Computed values

α-cristobalite SiO2(101) with 4.9 single silanols per nm², band of the Si-O stretch of OH bonded to Hf and Si (one mode per cell) at the reacting site before the step O-HfBr3* + H → O-HfBr2* + HBr (earlier: HfBr4 binds at O-H and loses Br as HBr), 1.6 nm² cell by rev-vdW-DF2 (remark: such values missed their lab check in r2SCAN+rVV10; less sure, as it couples to atoms that were held) -> harmonic wavenumber 795 cm-1